{"formula": "KSn2P2", "sg": "R-3m, no. 166", "xc": "r2SCAN+rVV10", "ħω_p (intraband, unscreened) [eV]": 2.24, "minimum unscreened ħω_p over polarizations [eV]": 1.16, "lowest plasmon energy ħω_pl [eV]": 0.63, "interband absorption edge [eV]": 0.92, "energy width of the transparent range above the plasmon [eV]": 0.29, "opaque-surface solar absorptance α_sol [%]": 64}
{"formula": "Ba6Pt2Au", "sg": "P-31m, no. 162", "xc": "r2SCAN+rVV10", "shear modulus G [GPa]": 6.3, "E-modulus [GPa]": 16.6, "lateral contraction ratio ν": 0.32, "calculated density [g/cm^3]": 5.66, "hydrostatic bulk modulus [GPa]": 14.7, "A_U": 3.1}
{"formula": "P4N4Br8", "sg": "P4_2/n, no. 86", "xc": "r2SCAN+rVV10 shifted to the HSE06 gap", "lowest photon energy with direct absorption coefficient α_dir ≥ 1 μm⁻¹ [eV]": 4.74, "computed onset energy in excess of the band gap E_g [eV]": 0.35, "lowest photon energy with direct absorption coefficient α_dir ≥ 10 μm⁻¹ [eV]": 5.28, "absorption coefficient at 589 nm from direct transitions [per μm]": 0.00, "photovoltaic efficiency limit of a 0.5 μm film from direct optical transitions [%]": 0.0}
{"formula": "BaMgRu2O8", "sg": "P-3, no. 147", "xc": "r²SCAN", "E_f [eV per atom]": -1.65}
{"formula": "ScMg5", "sg": "Cmmm, no. 65", "xc": "r²SCAN", "real part of the dielectric constant at a wavelength of 633 nm": -15, "ε_2 at 633 nm": 21}
{"formula": "La3CoC4", "sg": "C2/m, no. 12", "xc": "r²SCAN", "ρλ figure of merit along the worst transport axis [×10⁻¹⁶ Ω m²]": 83.8}
{"formula": "Ti3Rh2Cu", "sg": "Cmmm, no. 65", "xc": "r²SCAN", "R(450 nm) [%]": 42, "R(550 nm) [%]": 40, "R(633 nm) [%]": 46, "R(650 nm) [%]": 49}
{"formula": "K2AgI4", "sg": "P21/m", "xc": "r2SCAN+rVV10", "Fermi-level density of states g(E_F) in the presence of SOC [per eV per atom]": 0.10}
{"formula": "TlBeCrTe3", "sg": "P2_1/m, no. 11", "xc": "r2SCAN+rVV10", "b-axis electron effective mass [m0]": 1.3, "electron effective mass m_e* at 2° from c [m0]": 2.6, "electron mass in a direction 2° away from the perpendicular to the b–c plane [m0]": 5.9}
{"formula": "Na4CdTeO6", "sg": "C2", "xc": "r²SCAN", "ΔE_hull [meV/atom]": 0.0, "cohesive energy [eV per atom]": 3.71, "calculated density [g/cm^3]": 4.80, "ΔH_f (incl. SOC) [eV per atom]": -1.648}
{"formula": "Nd4N2Te3", "sg": "Pnma, no. 62", "xc": "r2SCAN+rVV10", "E_f [eV per atom]": -1.78}
{"formula": "BeSe", "sg": "P4_2/mnm, no. 136", "xc": "r²SCAN", "mean net atomic charge of Be from Bader analysis [e]": 1.64, "mean net atomic charge of Se from Bader analysis [e]": -1.64}
{"formula": "Zr3IrPd", "sg": "Cmcm", "xc": "r²SCAN", "interband part of Im ε(ω) at a photon energy of 3 eV": 12, "interband part of Im ε(ω) at a photon energy of 5 eV": 12}
{"formula": "FeAl3", "sg": "Cmcm, no. 63", "xc": "r²SCAN", "mean net atomic charge of Fe from Bader analysis [e]": -3.53, "mean net atomic charge of Al from Bader analysis [e]": 1.18}
{"formula": "CaCuScS3", "sg": "P2_1/m, no. 11", "xc": "r²SCAN", "shear modulus G [GPa]": 37.6, "E-modulus [GPa]": 95.4, "lateral contraction ratio ν": 0.27, "calculated density [g/cm^3]": 3.47, "hydrostatic bulk modulus [GPa]": 67.7, "A_U": 0.63}
{"formula": "FePSe", "sg": "Pmn2_1, no. 31", "xc": "r²SCAN", "magnetization M [μB per atom]": 0.00}
{"formula": "SrCeI4", "sg": "C2/c, no. 15", "xc": "r2SCAN+U", "mean Bader atomic volume of strontium [Å3]": 21.1, "mean Bader atomic volume of cerium [Å3]": 24.4, "mean Bader atomic volume of iodine [Å3]": 47.8}
{"formula": "NiSnSb", "sg": "Pmn2_1, no. 31", "xc": "r²SCAN", "R(450 nm) [%]": 64, "R(550 nm) [%]": 62, "R(633 nm) [%]": 64, "R(650 nm) [%]": 64}
{"formula": "Nb2Pt9Zn", "sg": "P4/mmm, no. 123", "xc": "r²SCAN", "interband part of Im ε(ω) at a photon energy of 0.5 eV": 24, "interband part of Im ε(ω) at a photon energy of 0.75 eV": 37, "interband part of Im ε(ω) at a photon energy of 1 eV": 48, "interband part of Im ε(ω) at a photon energy of 1.25 eV": 40, "interband part of Im ε(ω) at a photon energy of 1.5 eV": 37, "interband part of Im ε(ω) at a photon energy of 2 eV": 36}
{"formula": "Ti2Fe3", "sg": "I4/mmm, no. 139", "xc": "r²SCAN", "R(450 nm) [%]": 50, "R(550 nm) [%]": 50, "R(633 nm) [%]": 52, "R(650 nm) [%]": 52}
{"formula": "HfZrAuIn", "sg": "P4mm, no. 99", "xc": "r²SCAN", "wavelength of the reflectance dip [nm]": 410, "dip reflectivity R_dip [%]": 42}
{"formula": "La10In3Sn3", "sg": "P-62m, no. 189", "xc": "r²SCAN", "volume magnetization μ_0M [T]": 0.090, "Fermi-level spin polarization [%]": 18}
{"formula": "N2O3", "sg": "P2_12_12_1, no. 19", "xc": "r2SCAN+rVV10", "bulk modulus divided by modulus of rigidity": 2.20, "longitudinal acoustic velocity [km/s]": 2.95, "speed of sound (transverse waves) [km/s]": 1.57, "mean sound speed [km/s]": 1.75, "characteristic Debye temperature Θ [K]": 221, "minimum lattice thermal conductivity [W/m-K]": 0.61}
{"formula": "Y8Si3Te3Se", "sg": "R-3m, no. 166", "xc": "r2SCAN+rVV10", "E_f [eV per atom]": -1.30}